compound, system, functional, remark, result
"threefold-coordinated Si atom with one dangling bond and three Si neighbours, near the interface between Al₂O₃ and Si(001)", "0.5 Å into the Si from interface 2, the lower (001) face of Si against Al2O3, total charge +1, reaction: Si-H + H in a bond of the channel → bare Si + H2", HSE06 + transition-state theory with a kT/h prefactor, one path at one site in one model; this method missed its lab check, log10 of the forward rate constant (s⁻¹) from the ZPE-corrected barrier at 125 °C 3.2; log10 of the forward rate constant (s⁻¹) from the ZPE-corrected barrier at 400 °C 7.4; decadic logarithm of the ZPVE-corrected rate constant of the reverse reaction in s⁻¹ at 125 °C 6.5; decadic logarithm of the ZPVE-corrected rate constant of the reverse reaction in s⁻¹ at 400 °C 9.4
Ga dangling bond with two As and one O back-bond near the Al₂O₃/Ga-terminated GaAs(001) interface, "0.5 Å into the GaAs from interface 2, the lower cation-terminated (001) face of GaAs against Al2O3, total charge +1, reaction: Ga-H + H in a bond of the channel → bare Ga + H2", HSE06 + transition-state theory with a kT/h prefactor, one path at one site in one model; the bonds that change differ from those named; the reactants have a lower arrangement; not checked against measurements, log10 of the forward rate constant (s⁻¹) from the ZPE-corrected barrier at 125 °C 4.6; log10 of the forward rate constant (s⁻¹) from the ZPE-corrected barrier at 400 °C 8.2
trivalent silicon defect bonded to three carbon atoms near the interface of SiO₂ on the polar faces of 4H-SiC, "0.8 Å into the 4H-SiC from interface 1, the Si face, (0001), of 4H-SiC against SiO2, total charge +1, reaction: Si-H + H in a bond of the channel → bare Si + H2", HSE06 + transition-state theory with a kT/h prefactor, one path at one site in one model; the H2 is bound to the site; an end point may not be fully relaxed; this method missed its lab check, log10 of the forward rate constant (s⁻¹) from the ZPE-corrected barrier at 125 °C 7.7; log10 of the forward rate constant (s⁻¹) from the ZPE-corrected barrier at 400 °C 10.1; decadic logarithm of the ZPVE-corrected rate constant of the reverse reaction in s⁻¹ at 125 °C 1.7; decadic logarithm of the ZPVE-corrected rate constant of the reverse reaction in s⁻¹ at 400 °C 6.5
O vacancy near the amorphous Al₂O₃/amorphous InGaZnO₄ interface, "1.6 Å into the amorphous InGaZnO4 from interface 2, total charge +2, reaction: H in the O vacancy + H on a nearby anion → the vacancy + H2", r²SCAN + transition-state theory with a kT/h prefactor, one path at one site in one model; an end point may not be fully relaxed; the reactants have a lower arrangement; not checked against measurements, log10 of the forward rate constant (s⁻¹) from the ZPE-corrected barrier at 125 °C 0.4; log10 of the forward rate constant (s⁻¹) from the ZPE-corrected barrier at 400 °C 5.7